Calculated properties

## HZO (HfZrO4) (Pc, no. 7), defect pair of a substitutional Si impurity at the Hf site and an O self-interstitial, polar orthorhombic phase, alternating Hf and Zr (001) planes, -2 charge state, 3-fold coordinated O site, C1 symmetry
HSE06 at r2SCAN's lattice results
average distance between the defect Si atom and 4 neighboring O atoms: 1.674 angstrom

## hexagonal lanthana (P-3m1, no. 164), defect pair of a substitutional Si impurity at the La site and a substitutional Si impurity at the La site, 0 charge state, slightly distorted from Cs to C1 symmetry
RPBE at r2SCAN's lattice results
avg. Si–O separation (4 O neighbours, Si of the defect nearer to its closest O): 1.670 angstrom
average Si–O bond length (2 bonds) for the defect Si atom farther from its nearest O: 1.739 angstrom

## theta-aluminum oxide, substitutional Si impurity at the Al site, charge state +1, Cs symmetry
DFT (r2SCAN) results
average distance between the defect Si atom and 4 neighboring O atoms: 1.649 angstrom
total spin moment m_spin: 0 Bohr magnetons

## tetragonal germania, defect pair of a substitutional Al impurity at the Ge site and a substitutional Si impurity at the Ge site, charge state -1, C_2v symmetry
PBEsol at r2SCAN's lattice results
average distance between the defect Si atom and 4 neighboring O atoms: 1.789 angstrom
average distance between the defect Al atom and 6 neighboring O atoms: 1.897 angstrom

## monoclinic zirconium dioxide, defect pair of a substitutional La impurity at the Zr site and a substitutional Si impurity at the Zr site, defect charge -1, C1 point symmetry
RPBE at r2SCAN's lattice results
average distance between the defect Si atom and 4 neighboring O atoms: 1.667 angstrom